DFT results

CuCaSb [P63/mmc, hexagonal], (10-12) face by r²SCAN => surface formation energy 0.79 J m-2
Mn5GeSi2 [Amm2] by r²SCAN => D_calc 6.41 g/cm³, decomposition energy ΔEd (compound minus competing phases) 9 meV atom⁻¹, cohesive energy per atom 3.98 eV per atom, electronic DOS g(EF) 0.33 per eV per atom
ilmenite-type TiZnO3 by DD-RSH-CAM with spin-orbit coupling => calculated minimum direct energy gap less the fundamental gap with the dielectric-dependent range-separated hybrid DD-RSH-CAM 0.02 eV
BiTeO4 [Cc, monoclinic] by r²SCAN => depth of the electron polaron state below the conduction band minimum 2.11 eV, EST (electron) 0.72 eV, EST (electron localised on a metal or metalloid) 0.72 eV
GeClF3 [Cmc21, orthorhombic] by HSE => calculated energy gap 6.34 eV
Ba2PBr [R-3m, rhombohedral], (10-14) face by r2SCAN+rVV10 => ionization potential 3.32 eV
Cu2Al2TeS3 [C2], (101) surface by r2SCAN+rVV10 => surface formation energy 0.68 J m-2
Al2Ti5C3 [R-3m, rhombohedral], dilute-limit Si incorporation by r²SCAN => ΔH_sol(Si on C site) 1.78 eV, heat of solution of silicon on the carbon sublattice at the solubility limit 3.28 eV, misfit volume of substitutional silicon on the carbon sublattice 12.0 Å3